Relaxed structures from a DFT study of the ligand transfer F* + Ga(CH3)3 → CH3* + GaF(CH3)2, which hands CH3 to a top In atom (originally bonded to 6 F) on InF3(01-12)

They can include metastable forms and reference structures, such as a clean host or a free molecule. Learned potentials proposed many of the starting structures, and made any amorphous part.

A slab (C3F72GaH9In24), relaxed in r2SCAN+rVV10 with the first 24 atoms held:
109
Lattice="11.4597 0 0 5.7299 10.2496 0 0 0 27.5" pbc="T T F"
F 4.925 1.24 6.003
F 10.655 1.24 6.003
F 7.801 6.435 6
F 13.531 6.436 6
F 10.554 8.828 6.565
F 16.284 8.828 6.565
F 7.689 9.105 6.56
F 13.419 9.105 6.56
F 5.389 3.709 6.727
F 11.118 3.709 6.727
F 2.524 3.971 6.723
F 8.254 3.971 6.723
In 0.406 0.037 7.272
In 6.136 0.037 7.272
F 1.966 1.437 7.312
F 7.696 1.437 7.312
In 3.796 2.465 7.317
In 9.526 2.465 7.317
In 6.662 5.218 7.319
In 12.392 5.218 7.319
F 4.825 6.239 7.313
F 10.555 6.239 7.314
In 9 7.645 7.278
In 14.73 7.645 7.277
F 4.741 1.002 8.484
F 10.431 0.96 8.469
F 7.576 6.703 8.469
F 13.289 6.715 8.466
F 9.62 8.372 9.124
F 15.359 8.389 9.114
F 6.766 9.563 9.116
F 12.524 9.593 9.116
F 3.691 3.33 9.205
F 9.481 3.293 9.238
F 6.628 4.296 9.182
F 12.335 4.292 9.182
F 11.535 6.728 10.502
F 5.838 6.762 10.482
F 3 0.881 10.564
F 8.797 5.879 10.637
F 14.534 5.908 10.594
F 8.76 0.87 10.732
F 5.943 1.762 10.729
F 11.664 1.752 10.69
In 4.071 2.561 11.118
In 6.927 5.105 11.092
In 12.688 5.109 11.068
In 9.774 7.64 11.086
In 15.526 7.659 11.066
In 6.943 10.24 11.082
In 12.665 10.232 11.095
In 9.837 2.582 11.193
F 13.649 8.442 11.449
F 5.068 4.315 11.539
F 7.932 8.472 11.509
F 10.86 9.335 11.533
F 16.618 9.341 11.594
F 2.296 3.455 11.724
F 8.037 3.457 11.683
F 10.917 4.258 11.73
F 1.472 0.705 13.016
F 12.996 5.935 12.961
F 7.198 5.985 12.978
F 4.458 6.923 12.975
F 10.114 6.895 13.008
F 6.978 0.55 13.098
F 4.217 1.811 13.068
F 10.104 1.888 13.167
F 6.275 3.527 13.676
F 14.841 9.283 13.67
F 9.26 9.276 13.754
F 12.168 3.49 14.324
F 8.94 4.055 14.558
F 3.558 4.179 14.697
F 6.381 8.732 14.659
In 7.158 5.043 14.827
In 4.491 7.915 14.802
In 2.067 0.022 14.878
In 4.89 2.576 14.887
In 13.179 5.171 14.866
In 10.04 7.701 14.913
In 13.377 10.091 14.933
In 10.407 2.57 15.108
F 11.926 8.612 15.07
F 14.249 6.842 15.327
F 11.301 6.076 15.377
F 5.628 6.322 15.499
F 5.987 0.97 15.607
F 11.844 0.979 15.607
F 8.659 1.481 15.574
F 8.488 6.469 15.586
F 3.226 1.571 15.652
F 6.113 3.766 16.169
F 8.942 9.012 16.192
F 14.874 9.148 16.168
H 10.646 4.493 16.769
F 13.245 4.773 16.933
C 10.658 3.452 17.1
H 11.606 2.992 17.366
H 11.854 7.359 17.66
H 9.838 3.19 17.761
H 10.221 6.695 17.896
C 11.233 6.734 18.304
Ga 12.024 4.959 18.398
H 11.182 7.193 19.291
H 1.727 2.923 19.358
C 12.766 3.831 19.789
H 13.561 4.367 20.311
H 12.004 3.556 20.518

A slab (C3F72GaH9In24), relaxed in r2SCAN+rVV10 with the first 24 atoms held:
109
Lattice="11.4597 0 0 5.7299 10.2496 0 0 0 27.5" pbc="T T F"
F 4.925 1.24 6.003
F 10.655 1.24 6.003
F 7.801 6.435 6
F 13.531 6.436 6
F 10.554 8.828 6.565
F 16.284 8.828 6.565
F 7.689 9.105 6.56
F 13.419 9.105 6.56
F 5.389 3.709 6.727
F 11.118 3.709 6.727
F 2.524 3.971 6.723
F 8.254 3.971 6.723
In 0.406 0.037 7.272
In 6.136 0.037 7.272
F 1.966 1.437 7.312
F 7.696 1.437 7.312
In 3.796 2.465 7.317
In 9.526 2.465 7.317
In 6.662 5.218 7.319
In 12.392 5.218 7.319
F 4.825 6.239 7.313
F 10.555 6.239 7.314
In 9 7.645 7.278
In 14.73 7.645 7.277
F 4.737 0.999 8.482
F 10.433 0.962 8.469
F 7.576 6.703 8.469
F 13.292 6.713 8.467
F 9.622 8.368 9.127
F 15.358 8.39 9.114
F 6.765 9.559 9.114
F 12.522 9.59 9.115
F 3.693 3.331 9.204
F 9.477 3.293 9.237
F 6.626 4.296 9.182
F 12.335 4.294 9.184
F 11.535 6.727 10.498
F 5.831 6.757 10.482
F 3 0.879 10.559
F 8.795 5.877 10.64
F 14.53 5.907 10.604
F 8.758 0.868 10.726
F 11.661 1.748 10.694
F 5.939 1.761 10.72
In 4.067 2.56 11.117
In 6.925 5.103 11.095
In 12.684 5.109 11.074
In 9.774 7.637 11.088
In 15.523 7.66 11.067
In 6.943 10.236 11.078
In 12.662 10.233 11.092
In 9.833 2.579 11.19
F 5.069 4.309 11.549
F 13.647 8.445 11.452
F 7.927 8.463 11.495
F 10.861 9.331 11.537
F 16.618 9.34 11.594
F 2.292 3.453 11.722
F 8.035 3.456 11.686
F 10.911 4.256 11.727
F 1.476 0.71 13.008
F 12.974 5.943 12.968
F 7.195 5.982 12.981
F 4.452 6.93 12.978
F 10.132 6.873 13.005
F 6.985 0.573 13.088
F 4.221 1.8 13.063
F 10.084 1.9 13.172
F 6.29 3.523 13.687
F 9.237 9.249 13.727
F 14.841 9.298 13.667
F 12.134 3.525 14.319
F 8.94 4.074 14.617
F 3.549 4.187 14.63
F 6.381 8.731 14.655
In 7.144 5.054 14.838
In 4.484 7.928 14.802
In 2.072 0.017 14.866
In 4.875 2.589 14.879
In 13.173 5.183 14.874
In 10.044 7.697 14.899
In 13.37 10.107 14.923
F 11.923 8.624 15.005
In 10.398 2.573 15.114
F 14.246 6.851 15.334
F 11.318 6.11 15.466
F 5.615 6.333 15.506
F 5.973 0.979 15.594
F 11.847 0.972 15.589
F 8.645 1.495 15.583
F 3.209 1.586 15.642
F 8.466 6.503 15.563
F 6.074 3.784 16.172
F 8.973 9.034 16.178
F 14.866 9.164 16.162
H 10.757 4.421 16.903
F 13.359 4.677 16.904
C 10.754 3.356 17.131
H 11.702 2.839 17.278
H 9.976 3.051 17.824
H 11.268 6.729 17.921
Ga 12.34 4.522 18.514
H 2.185 2.381 18.822
C 11.55 6.257 18.861
H 12.271 6.9 19.37
C 1.792 3.131 19.51
H 10.665 6.167 19.492
H 2.627 3.557 20.068
H 12.58 2.643 20.216

A slab (C3F72GaH9In24), relaxed in r2SCAN+rVV10 with the first 24 atoms held:
109
Lattice="11.4597 0 0 5.7299 10.2496 0 0 0 27.5" pbc="T T F"
F 4.925 1.24 6.003
F 10.655 1.24 6.003
F 7.801 6.435 6
F 13.531 6.436 6
F 10.554 8.828 6.565
F 16.284 8.828 6.565
F 7.689 9.105 6.56
F 13.419 9.105 6.56
F 5.389 3.709 6.727
F 11.118 3.709 6.727
F 2.524 3.971 6.723
F 8.254 3.971 6.723
In 0.406 0.037 7.272
In 6.136 0.037 7.272
F 1.966 1.437 7.312
F 7.696 1.437 7.312
In 3.796 2.465 7.317
In 9.526 2.465 7.317
In 6.662 5.218 7.319
In 12.392 5.218 7.319
F 4.825 6.239 7.313
F 10.555 6.239 7.314
In 9 7.645 7.278
In 14.73 7.645 7.277
F 10.433 0.948 8.466
F 4.731 0.994 8.476
F 7.588 6.69 8.472
F 13.272 6.727 8.463
F 15.352 8.394 9.114
F 6.771 9.494 9.084
F 12.513 9.606 9.128
F 3.703 3.347 9.196
F 9.493 3.291 9.239
F 6.616 4.313 9.188
F 12.335 4.3 9.182
F 9.6 8.356 9.151
F 2.98 0.917 10.482
F 5.846 6.803 10.493
F 11.651 1.769 10.647
F 14.544 5.927 10.573
F 11.543 6.759 10.556
F 8.774 0.882 10.737
F 5.945 1.781 10.691
F 8.781 5.94 10.698
In 1.206 0.006 10.996
In 6.937 0.011 11.105
In 4.075 2.562 11.107
In 6.91 5.123 11.098
In 12.704 5.121 11.058
In 9.789 7.677 11.141
In 15.52 7.681 11.076
In 9.838 2.6 11.215
F 5.056 4.318 11.547
F 13.644 8.465 11.454
F 8.029 3.474 11.645
F 10.84 9.403 11.575
F 16.639 9.358 11.574
F 2.302 3.454 11.71
F 10.928 4.282 11.728
F 8.011 8.612 11.651
F 1.492 0.833 12.889
F 4.232 1.74 13.038
F 13.042 5.887 12.959
F 7.115 6.025 12.968
F 4.426 6.929 12.98
F 7.031 0.673 13.07
F 10.057 7.064 13.115
F 10.135 1.964 13.198
F 14.896 9.318 13.649
F 6.333 3.514 13.666
F 12.268 3.309 14.333
F 8.943 4.179 14.409
F 3.695 4.139 14.503
F 12.115 8.501 14.601
F 9.118 9.274 14.607
F 6.279 8.89 14.69
In 1.828 0.294 14.796
In 4.954 2.514 14.843
In 13.299 5.018 14.812
In 7.146 5.092 14.821
In 4.445 7.909 14.815
In 13.379 10.093 14.885
In 10.33 2.744 15.143
In 10.267 7.547 15.12
F 11.437 5.805 15.343
F 14.319 6.695 15.403
F 8.604 1.535 15.495
F 5.646 6.381 15.52
F 5.935 0.866 15.588
F 3.181 1.631 15.626
F 8.453 6.524 15.577
F 11.696 1.068 15.751
F 6.114 3.76 16.137
F 14.806 9.127 16.156
F 13.459 4.347 16.807
F 10.477 8.116 16.986
H 10.81 4.512 17.101
C 10.499 3.469 17.175
H 11.226 2.78 17.611
H 9.559 3.399 17.719
H 11.751 6.653 18.151
H 1.958 1.92 18.409
Ga 12.672 4.315 18.527
C 12.155 6.105 19.003
C 1.821 2.622 19.232
H 13.034 6.636 19.373
H 2.781 2.754 19.733
H 11.405 6.088 19.794
H 12.573 2.205 19.948

A slab (CF71H3In24), relaxed in r2SCAN+rVV10 with the first 24 atoms held:
99
Lattice="11.4597 0 0 5.7299 10.2496 0 0 0 27.5" pbc="T T F"
F 4.925 1.24 6.003
F 10.655 1.24 6.003
F 7.801 6.435 6
F 13.531 6.436 6
F 10.554 8.828 6.565
F 16.284 8.828 6.565
F 7.689 9.105 6.56
F 13.419 9.105 6.56
F 5.389 3.709 6.727
F 11.118 3.709 6.727
F 2.524 3.971 6.723
F 8.254 3.971 6.723
In 0.406 0.037 7.272
In 6.136 0.037 7.272
F 1.966 1.437 7.312
F 7.696 1.437 7.312
In 3.796 2.465 7.317
In 9.526 2.465 7.317
In 6.662 5.218 7.319
In 12.392 5.218 7.319
F 4.825 6.239 7.313
F 10.555 6.239 7.314
In 9 7.645 7.278
In 14.73 7.645 7.277
F 4.716 0.985 8.476
F 10.473 1.014 8.492
F 7.542 6.747 8.454
F 13.292 6.717 8.459
F 9.618 8.436 9.094
F 15.376 8.356 9.125
F 12.463 9.564 9.126
F 3.717 3.327 9.206
F 9.427 3.324 9.2
F 6.603 4.325 9.193
F 12.374 4.275 9.172
F 6.764 9.634 9.174
F 11.563 6.717 10.427
F 3.004 0.848 10.641
F 8.726 0.83 10.627
F 8.758 5.896 10.56
F 14.521 5.885 10.6
F 5.86 6.774 10.563
F 5.952 1.729 10.677
F 11.687 1.717 10.819
In 9.798 7.617 10.984
In 4.092 2.545 11.106
In 9.811 2.532 11.096
In 6.931 5.093 11.121
In 12.674 5.084 11.082
In 15.511 7.634 11.092
In 12.647 10.207 11.109
In 6.961 10.2 11.212
F 13.619 8.407 11.404
F 10.811 4.29 11.509
F 5.097 4.28 11.6
F 8.017 8.459 11.599
F 10.878 9.26 11.643
F 16.598 9.319 11.613
F 2.325 3.449 11.706
F 8.037 3.438 11.659
F 10.169 6.734 12.847
F 4.353 1.792 13.025
F 7.284 5.905 13.03
F 12.947 5.897 13.002
F 4.352 6.776 12.977
F 7.044 0.613 13.085
F 9.889 1.865 13.077
F 1.545 0.539 13.201
F 11.973 3.496 13.682
F 14.712 9.109 13.654
F 6.399 3.489 13.767
F 9.309 9.199 14.171
F 6.024 8.735 14.511
F 3.487 4.057 14.668
In 10.262 7.528 14.705
In 13.052 4.87 14.821
In 15.754 7.708 14.834
In 4.916 2.523 14.888
In 10.525 2.623 14.913
In 7.201 5.05 14.918
In 13.458 10.17 14.925
F 9.093 4.142 14.956
F 12.009 8.622 14.954
In 7.583 10.116 15.176
F 11.387 6.037 15.455
F 14.198 6.461 15.496
F 8.519 6.656 15.46
F 11.576 1.033 15.586
F 3.267 1.536 15.592
F 8.856 1.529 15.585
F 5.651 6.293 15.554
F 6.111 0.995 15.661
F 11.955 3.661 16.162
F 6.093 3.771 16.199
F 14.723 9.01 16.166
C 7.972 9.28 17.112
H 7.427 8.348 17.244
H 9.041 9.111 17.253
H 7.646 10.016 17.846

A slab (C3F72GaH9In24), relaxed in r2SCAN+rVV10 with the first 24 atoms held:
109
Lattice="11.4597 0 0 5.7299 10.2496 0 0 0 27.5" pbc="T T F"
F 4.925 1.24 6.003
F 10.655 1.24 6.003
F 7.801 6.435 6
F 13.531 6.436 6
F 10.554 8.828 6.565
F 16.284 8.828 6.565
F 7.689 9.105 6.56
F 13.419 9.105 6.56
F 5.389 3.709 6.727
F 11.118 3.709 6.727
F 2.524 3.971 6.723
F 8.254 3.971 6.723
In 0.406 0.037 7.272
In 6.136 0.037 7.272
F 1.966 1.437 7.312
F 7.696 1.437 7.312
In 3.796 2.465 7.317
In 9.526 2.465 7.317
In 6.662 5.218 7.319
In 12.392 5.218 7.319
F 4.825 6.239 7.313
F 10.555 6.239 7.314
In 9 7.645 7.278
In 14.73 7.645 7.277
F 4.741 1.002 8.484
F 10.431 0.96 8.469
F 7.576 6.703 8.469
F 13.289 6.715 8.466
F 9.619 8.372 9.124
F 15.359 8.389 9.114
F 6.767 9.563 9.116
F 12.525 9.593 9.116
F 3.692 3.33 9.205
F 9.481 3.293 9.238
F 6.628 4.296 9.182
F 12.335 4.292 9.182
F 11.535 6.728 10.501
F 5.839 6.763 10.482
F 3.001 0.881 10.563
F 8.798 5.88 10.637
F 14.535 5.908 10.593
F 8.76 0.87 10.733
F 5.944 1.762 10.729
F 11.665 1.752 10.69
In 4.071 2.561 11.118
In 6.928 5.105 11.093
In 12.689 5.109 11.067
In 9.774 7.641 11.086
In 15.527 7.659 11.066
In 6.943 10.24 11.082
In 12.665 10.232 11.095
In 9.838 2.583 11.193
F 13.649 8.442 11.449
F 5.068 4.315 11.539
F 7.933 8.473 11.51
F 10.861 9.336 11.532
F 16.618 9.342 11.594
F 2.297 3.456 11.724
F 8.038 3.457 11.683
F 10.918 4.258 11.73
F 1.473 0.706 13.016
F 12.997 5.936 12.959
F 7.199 5.986 12.977
F 4.46 6.924 12.974
F 10.114 6.897 13.008
F 6.977 0.55 13.099
F 4.218 1.812 13.069
F 10.104 1.889 13.166
F 6.277 3.528 13.676
F 14.841 9.284 13.67
F 9.263 9.279 13.755
F 12.169 3.491 14.323
F 8.94 4.055 14.557
F 3.56 4.18 14.695
F 6.382 8.734 14.657
In 7.159 5.044 14.827
In 4.492 7.916 14.802
In 2.068 0.023 14.877
In 4.891 2.578 14.887
In 13.18 5.172 14.865
In 10.041 7.703 14.914
In 13.378 10.092 14.933
In 10.408 2.571 15.108
F 11.926 8.613 15.073
F 14.25 6.844 15.326
F 11.303 6.076 15.374
F 5.629 6.323 15.499
F 5.988 0.972 15.607
F 11.844 0.98 15.607
F 8.661 1.481 15.574
F 8.489 6.47 15.587
F 3.226 1.573 15.652
F 6.113 3.768 16.169
F 8.942 9.013 16.192
F 14.877 9.149 16.168
H 10.646 4.495 16.766
F 13.247 4.773 16.932
C 10.659 3.455 17.099
H 11.609 2.996 17.364
H 11.857 7.36 17.649
H 9.841 3.192 17.761
H 10.222 6.7 17.893
C 11.236 6.739 18.298
Ga 12.025 4.963 18.395
H 11.19 7.202 19.283
H 1.712 2.921 19.368
C 12.764 3.839 19.792
H 13.568 4.371 20.303
H 12.003 3.581 20.529

A slab (C3F72GaH9In24), relaxed in r2SCAN+rVV10 with the first 24 atoms held:
109
Lattice="11.4597 0 0 5.7299 10.2496 0 0 0 27.5" pbc="T T F"
F 4.925 1.24 6.003
F 10.655 1.24 6.003
F 7.801 6.435 6
F 13.531 6.436 6
F 10.554 8.828 6.565
F 16.284 8.828 6.565
F 7.689 9.105 6.56
F 13.419 9.105 6.56
F 5.389 3.709 6.727
F 11.118 3.709 6.727
F 2.524 3.971 6.723
F 8.254 3.971 6.723
In 0.406 0.037 7.272
In 6.136 0.037 7.272
F 1.966 1.437 7.312
F 7.696 1.437 7.312
In 3.796 2.465 7.317
In 9.526 2.465 7.317
In 6.662 5.218 7.319
In 12.392 5.218 7.319
F 4.825 6.239 7.313
F 10.555 6.239 7.314
In 9 7.645 7.278
In 14.73 7.645 7.277
F 4.715 0.983 8.477
F 10.479 1.017 8.492
F 7.556 6.725 8.461
F 13.282 6.723 8.459
F 9.617 8.392 9.12
F 15.365 8.37 9.122
F 12.482 9.573 9.122
F 3.726 3.339 9.199
F 9.438 3.34 9.196
F 6.598 4.322 9.193
F 12.364 4.277 9.172
F 6.766 9.61 9.156
F 11.572 6.74 10.484
F 5.851 6.785 10.543
F 2.994 0.87 10.603
F 8.74 0.853 10.619
F 8.762 5.927 10.625
F 14.532 5.895 10.577
F 5.967 1.754 10.663
F 11.679 1.735 10.805
In 4.102 2.545 11.095
In 9.81 2.561 11.1
In 6.922 5.108 11.11
In 12.687 5.089 11.072
In 9.81 7.644 11.058
In 15.508 7.645 11.088
In 12.661 10.229 11.101
In 6.956 10.215 11.168
F 13.629 8.433 11.434
F 10.822 4.309 11.538
F 5.099 4.276 11.616
F 8.014 8.499 11.626
F 10.862 9.343 11.608
F 16.605 9.328 11.592
F 2.332 3.443 11.687
F 8.034 3.458 11.654
F 4.34 1.764 13.016
F 7.198 5.887 13.034
F 13.021 5.859 12.982
F 4.357 6.779 12.969
F 10.163 6.887 12.963
F 7.084 0.656 13.067
F 9.864 1.905 13.088
F 1.524 0.585 13.155
F 14.826 9.17 13.646
F 12.006 3.43 13.683
F 6.426 3.435 13.785
F 9.298 9.248 14.326
F 6.063 8.703 14.528
F 3.518 4.013 14.66
F 12.149 8.569 14.735
In 13.084 4.829 14.794
In 15.757 7.695 14.824
In 4.926 2.468 14.876
In 10.513 2.65 14.92
In 7.169 5.036 14.922
In 10.312 7.576 14.897
In 13.49 10.164 14.889
F 9.061 4.13 15.058
In 7.537 10.172 15.106
F 11.381 5.898 15.327
F 8.438 6.66 15.383
F 14.223 6.422 15.494
F 11.524 1.013 15.57
F 3.244 1.509 15.608
F 8.854 1.523 15.599
F 5.633 6.291 15.604
F 6.096 0.925 15.651
F 12 3.6 16.168
F 6.051 3.742 16.202
F 14.734 8.989 16.159
H 7.763 8.24 16.761
F 10.362 7.958 16.965
C 7.774 9.28 17.096
H 8.721 9.739 17.37
H 8.954 5.375 17.668
H 6.949 9.542 17.75
H 7.318 6.041 17.885
C 8.325 5.999 18.305
Ga 9.116 7.773 18.412
H 8.261 5.538 19.291
H 10.28 9.801 19.39
C 9.839 8.9 19.815
H 10.615 8.358 20.359
H 9.062 9.187 20.524

A slab (C3F72GaH9In24), relaxed in r2SCAN+rVV10 with the first 24 atoms held:
109
Lattice="11.4597 0 0 5.7299 10.2496 0 0 0 27.5" pbc="T T F"
F 4.925 1.24 6.003
F 10.655 1.24 6.003
F 7.801 6.435 6
F 13.531 6.436 6
F 10.554 8.828 6.565
F 16.284 8.828 6.565
F 7.689 9.105 6.56
F 13.419 9.105 6.56
F 5.389 3.709 6.727
F 11.118 3.709 6.727
F 2.524 3.971 6.723
F 8.254 3.971 6.723
In 0.406 0.037 7.272
In 6.136 0.037 7.272
F 1.966 1.437 7.312
F 7.696 1.437 7.312
In 3.796 2.465 7.317
In 9.526 2.465 7.317
In 6.662 5.218 7.319
In 12.392 5.218 7.319
F 4.825 6.239 7.313
F 10.555 6.239 7.314
In 9 7.645 7.278
In 14.73 7.645 7.277
F 4.715 0.984 8.477
F 10.479 1.018 8.492
F 7.552 6.73 8.459
F 13.281 6.723 8.459
F 9.62 8.386 9.122
F 15.365 8.368 9.123
F 12.48 9.57 9.122
F 3.725 3.341 9.197
F 9.44 3.342 9.195
F 6.604 4.323 9.193
F 12.365 4.278 9.173
F 6.767 9.61 9.155
F 11.578 6.742 10.497
F 5.856 6.788 10.547
F 2.997 0.87 10.606
F 8.738 0.854 10.609
F 8.768 5.926 10.615
F 14.531 5.897 10.579
F 5.972 1.755 10.659
F 11.684 1.736 10.8
In 4.107 2.547 11.091
In 9.813 2.558 11.095
In 6.929 5.111 11.11
In 12.689 5.085 11.074
In 9.811 7.642 11.064
In 15.511 7.645 11.089
In 12.661 10.229 11.099
In 6.958 10.216 11.167
F 13.635 8.437 11.441
F 10.824 4.306 11.538
F 5.101 4.283 11.603
F 8.014 8.498 11.621
F 10.863 9.341 11.611
F 16.608 9.328 11.593
F 2.338 3.442 11.688
F 8.039 3.46 11.655
F 4.346 1.76 13.008
F 7.224 5.903 13.031
F 13.018 5.851 12.987
F 4.36 6.781 12.971
F 10.139 6.872 12.971
F 7.092 0.664 13.062
F 9.873 1.883 13.075
F 1.509 0.572 13.162
F 12.008 3.416 13.679
F 14.841 9.17 13.655
F 6.41 3.454 13.762
F 9.266 9.213 14.326
F 6.068 8.682 14.587
F 3.521 4.014 14.656
F 12.138 8.559 14.672
In 13.081 4.815 14.795
In 15.747 7.683 14.835
In 4.933 2.47 14.866
In 10.509 2.634 14.909
In 7.176 5.035 14.908
In 10.305 7.559 14.905
In 13.478 10.149 14.881
F 9.064 4.119 14.998
In 7.531 10.17 15.114
F 11.381 5.889 15.336
F 14.212 6.412 15.5
F 8.451 6.625 15.474
F 6.081 0.909 15.643
F 11.509 0.996 15.577
F 3.248 1.516 15.592
F 8.841 1.514 15.584
F 5.614 6.254 15.581
F 11.996 3.582 16.161
F 6.084 3.719 16.192
F 14.703 8.972 16.163
F 10.463 8.045 16.94
H 7.863 8.315 16.898
C 7.864 9.379 17.134
H 8.815 9.889 17.288
H 7.082 9.688 17.82
H 8.191 6.058 17.937
Ga 9.412 8.192 18.535
H 4.938 0.109 18.907
C 8.607 6.46 18.861
H 9.364 5.766 19.229
H 7.812 6.528 19.604
C 10.323 9.56 19.564
H 11.193 9.127 20.062
H 9.669 9.985 20.326

A slab (C3F72GaH9In24), relaxed in r2SCAN+rVV10 with the first 24 atoms held:
109
Lattice="11.4597 0 0 5.7299 10.2496 0 0 0 27.5" pbc="T T F"
F 4.925 1.24 6.003
F 10.655 1.24 6.003
F 7.801 6.435 6
F 13.531 6.436 6
F 10.554 8.828 6.565
F 16.284 8.828 6.565
F 7.689 9.105 6.56
F 13.419 9.105 6.56
F 5.389 3.709 6.727
F 11.118 3.709 6.727
F 2.524 3.971 6.723
F 8.254 3.971 6.723
In 0.406 0.037 7.272
In 6.136 0.037 7.272
F 1.966 1.437 7.312
F 7.696 1.437 7.312
In 3.796 2.465 7.317
In 9.526 2.465 7.317
In 6.662 5.218 7.319
In 12.392 5.218 7.319
F 4.825 6.239 7.313
F 10.555 6.239 7.314
In 9 7.645 7.278
In 14.73 7.645 7.277
F 4.721 0.99 8.475
F 10.455 0.999 8.484
F 7.56 6.73 8.462
F 13.298 6.707 8.465
F 9.62 8.426 9.097
F 15.373 8.368 9.118
F 12.466 9.56 9.121
F 3.696 3.326 9.208
F 9.481 3.344 9.201
F 6.613 4.313 9.186
F 12.355 4.267 9.174
F 6.762 9.626 9.17
F 11.542 6.681 10.431
F 5.855 6.768 10.53
F 8.723 0.845 10.632
F 3.003 0.853 10.604
F 8.778 5.875 10.585
F 14.534 5.883 10.599
F 5.95 1.735 10.669
F 11.698 1.715 10.772
In 9.793 7.616 10.995
In 4.084 2.541 11.107
In 9.83 2.538 11.094
In 6.929 5.091 11.112
In 12.691 5.077 11.069
In 15.519 7.643 11.079
In 12.645 10.213 11.101
In 6.969 10.208 11.208
F 13.62 8.409 11.389
F 8.052 3.44 11.634
F 5.09 4.281 11.576
F 8.016 8.465 11.602
F 10.873 9.262 11.623
F 16.605 9.33 11.605
F 2.316 3.44 11.747
F 10.906 4.214 11.677
F 10.162 6.752 12.863
F 4.359 1.742 13.001
F 9.964 1.826 13.05
F 12.962 5.884 12.985
F 7.219 5.963 13.001
F 4.376 6.836 12.973
F 6.983 0.574 13.09
F 1.634 0.584 13.169
F 14.702 9.162 13.637
F 6.413 3.474 13.713
F 12.086 3.433 14.192
F 3.722 4.201 14.445
F 6.144 8.789 14.401
F 9.339 9.126 14.357
F 9.02 4.192 14.552
In 4.934 2.526 14.838
In 13.301 4.97 14.817
In 10.271 7.4 14.773
In 4.402 7.846 14.8
In 10.321 2.612 14.937
In 7.159 5.066 14.868
In 13.369 10.105 14.929
F 12.025 8.49 15.045
In 7.588 10.238 15.174
F 11.427 5.857 15.396
F 14.292 6.657 15.448
F 11.488 1.057 15.546
F 8.599 1.583 15.508
F 3.189 1.712 15.535
F 5.969 0.899 15.632
F 5.697 6.379 15.552
F 8.543 6.558 15.566
F 14.808 9.135 16.145
F 6.1 3.77 16.158
F 13.253 4.241 16.743
F 10.551 3.474 16.809
H 7.716 8.328 17.094
C 7.846 9.408 17.134
H 8.84 9.657 17.506
H 7.096 9.843 17.791
H 11.969 6.624 17.959
Ga 11.858 4.101 18.095
H 10.284 6.07 18.071
H 1.6 1.925 18.402
C 11.295 5.925 18.458
C 12.405 2.509 19.049
H 11.54 1.899 19.312
H 11.291 6.15 19.524
H 12.947 2.754 19.962

A slab (C3F72GaH9In24), relaxed in r2SCAN+rVV10 with the first 24 atoms held:
109
Lattice="11.4597 0 0 5.7299 10.2496 0 0 0 27.5" pbc="T T F"
F 4.925 1.24 6.003
F 10.655 1.24 6.003
F 7.801 6.435 6
F 13.531 6.436 6
F 10.554 8.828 6.565
F 16.284 8.828 6.565
F 7.689 9.105 6.56
F 13.419 9.105 6.56
F 5.389 3.709 6.727
F 11.118 3.709 6.727
F 2.524 3.971 6.723
F 8.254 3.971 6.723
In 0.406 0.037 7.272
In 6.136 0.037 7.272
F 1.966 1.437 7.312
F 7.696 1.437 7.312
In 3.796 2.465 7.317
In 9.526 2.465 7.317
In 6.662 5.218 7.319
In 12.392 5.218 7.319
F 4.825 6.239 7.313
F 10.555 6.239 7.314
In 9 7.645 7.278
In 14.73 7.645 7.277
F 7.529 6.756 8.449
F 4.729 0.997 8.482
F 10.47 1.016 8.49
F 13.283 6.729 8.453
F 9.624 8.435 9.091
F 15.355 8.368 9.131
F 12.467 9.562 9.139
F 3.715 3.346 9.193
F 9.439 3.351 9.185
F 6.615 4.317 9.188
F 12.365 4.305 9.186
F 6.749 9.632 9.179
F 8.767 5.913 10.537
F 11.598 6.77 10.472
F 2.996 0.861 10.624
F 8.709 0.863 10.569
F 14.495 5.932 10.612
F 5.877 6.784 10.574
F 5.957 1.743 10.692
F 11.709 1.739 10.77
In 9.801 7.634 10.99
In 9.826 2.534 11.065
In 4.091 2.556 11.087
In 6.949 5.089 11.109
In 12.663 5.098 11.109
In 15.533 7.648 11.089
In 12.657 10.222 11.12
In 6.954 10.217 11.217
F 10.804 4.298 11.514
F 5.093 4.303 11.562
F 8.017 8.478 11.588
F 13.724 8.518 11.602
F 10.884 9.281 11.638
F 16.58 9.353 11.627
F 8.061 3.441 11.663
F 2.335 3.471 11.696
F 10.133 6.709 12.839
F 4.305 1.798 13.005
F 9.962 1.814 13.016
F 7.303 5.859 13.023
F 12.908 5.923 13.025
F 4.312 6.831 12.992
F 7.123 0.63 13.09
F 1.5 0.575 13.2
F 6.345 3.441 13.715
F 12.019 3.514 13.685
F 9.267 9.177 14.157
F 14.843 9.202 14.259
F 6.237 8.561 14.364
F 3.488 4.185 14.67
In 10.222 7.502 14.697
F 11.961 8.605 14.714
F 9.219 4.143 14.797
In 4.804 2.58 14.864
In 10.569 2.556 14.856
In 7.295 4.906 14.871
In 13.025 4.935 14.859
In 4.503 7.589 14.905
In 7.531 0.005 15.022
In 7.56 10.092 15.161
F 8.782 1.611 15.519
F 3.076 1.661 15.502
F 5.725 6.056 15.525
F 8.534 6.569 15.475
F 14.199 6.551 15.509
F 5.803 0.946 15.628
F 11.474 0.906 15.578
F 11.395 6.089 15.551
F 11.944 3.632 16.145
F 6.188 3.617 16.164
F 16.07 8.38 16.812
F 13.541 9.512 16.925
C 7.991 9.324 17.116
H 7.63 8.302 17.208
H 9.063 9.377 17.316
H 7.474 9.963 17.83
H 10.351 0.921 17.913
H 13.709 6.776 18.138
Ga 14.89 8.984 18.224
C 9.984 0.391 18.793
C 14.147 7.353 18.953
H 9.27 1.026 19.318
H 14.922 6.75 19.429
H 10.827 0.2 19.458
H 13.372 7.56 19.691
